DFT results

optB88-vdW//rev-vdW-DF2 predicts that the reaction IrCp(CO)2* → IrCp(CO)* + CO* on Ir(100) (remark: the same calculation in rev-vdW-DF2 missed its lab check; an adsorbate's ring lies on the surface, and has nearly left its metal; it probably has a faster way to split; no saddle, as the path falls straight to the products) has an activation energy along the proposed path, from the adsorbed reactant of 0.10 eV.